According to r2SCAN+rVV10, the lead cadmium tin sulfide PbCdSn₂S₄ [Pm, no. 6] has a formation energy per atom of -0.63 eV atom⁻¹.

According to PBEsol, Na substituting for Ga in InGaZnO4 [R3m] (1 in 4) has a calculated largest energy gap near the Fermi level of 1.295 eV and a calculated HOMO-LUMO energy gap ΔE_HL of 0.000 eV. In the lab, undoped InGaZnO4 (phase not stated) shows a band gap of 3.4 eV.

According to SevenNet-0+D3(BJ) (machine-learned potential), the potassium silver arsenide K₃Ag₃As₂ [R-3m, no. 166] has a VRH shear modulus G of 10.87 GPa, an isotropic Young's modulus in the Voigt–Reuss–Hill (VRH) scheme of 28.32 GPa, an elastic stiffness coefficient c11 of 43.14 GPa, an elastic stiffness coefficient c12 of 15.47 GPa, an elastic stiffness coefficient c13 of 14.66 GPa and an elastic stiffness coefficient c33 of 39.97 GPa.

According to AM05, the (110) surface of In₂TeS [Pmn2₁, no. 31] (15.6 Å slab) (remark: doubtful) has a calculated energy gap of 0.75 eV.